Calculated properties

Formula  Space group  Theory  Remark  Enthalpy of formation [eV atom⁻¹]  lab value
titanium indium nitride Ti3InN  #221  HSE06 hybrid DFT  doubtful: it includes the strain energy of another functional's geometry  -0.9  -
MnInAl2 intermetallic  #139  RPA@PBEsol  doubtful: it includes the strain energy of another functional's geometry  0.0  -
A15 V3Ge  -  AM05  -  -0.4  formation enthalpy = -141.2 kJ/mol (cubic, 298 K)
manganese platinum oxide MnPtO3  #148  DFT (PBEsol)  -  -0.9  -
Ag2ZnGeTe4  #121  optPBE-vdW  -  -0.1  -
ordered Hf0.75Ti0.25O2  #215  DFT-LDA  -  -3.8  -
Al3P2Sb  #119  WC  -  -0.4  -
MgCd2S2Se  #44  vdW-DF2  -  -1.0  -
Zn3CdSSeTe2  Cm  DFT (PBEsol)  -  -0.5  -
GaAlB2Sb4  #8  SevenNet-0 (machine-learned potential)  -  0.2  -
HgMg3S2Te2  #160  r2SCAN meta-GGA  -  -1.1  -
Pt4Zn6LiAu intermetallic  #139  vdW-DF  doubtful: it includes the strain energy of another functional's geometry  -0.5  -
Zn2ScPd3 intermetallic  #123  HSE06 hybrid DFT  doubtful: it includes the strain energy of another functional's geometry  -0.8  -
calcium magnesium silicide Ca2MgSi3  #166  HSE06 hybrid DFT  -  -0.3  -
yttrium scandium niobium germanide YScNb2Ge2  #99  SCAN  -  -0.7  -
LuOI  #129  BEEF-vdW  -  -2.8  -
Be2Hg4Se5Te  #156  r2SCAN meta-GGA  -  -0.3  -
Sc2MoZn5 intermetallic  #107  MS-PBEl  doubtful: it includes the strain energy of another functional's geometry  -0.1  -
GaAl4As3N2  R3m  DFT (PBEsol)  -  -0.3  -
Sn3S2Te  #164  TM  doubtful: it includes the strain energy of another functional's geometry  -0.4  -
Nb3W2Mo intermetallic  #10  PET-OMat-S (machine-learned potential)  -  0.0  -
PbAl2Si2O8  #147  MACE-MPA-0 (machine-learned potential)  -  -2.8  -
La2Pt intermetallic  #140  vdW-DF-cx  -  -0.7  -
Cs3KAuI2Cl  #6  r2SCAN meta-GGA  -  -1.5  -
strontium iridium germanide SrIrGe2  #166  MACE-MPA-0 (machine-learned potential)  -  -0.6  -
AgAu2TeSe3Br  Cm  DFT (PBEsol)  -  0.0  -
ordered ZnS0.6Te0.4  #160  AM05  doubtful: it includes the strain energy of another functional's geometry  -0.5  -
sodium zinc phosphide NaZnP  #194  r2SCAN meta-GGA  doubtful: it includes the strain energy of another functional's geometry  -0.6  -
TiIr intermetallic  #63  AM05  doubtful: it includes the strain energy of another functional's geometry  -0.8  -
silver aluminum selenide AgAlSe2  #156  r2SCAN meta-GGA  -  -0.6  -
Hf2GaAl  Fm-3m  DFT-LDA  -  -0.2  -
CoCuGa2 intermetallic  #119  r2SCAN meta-GGA  -  -0.1  -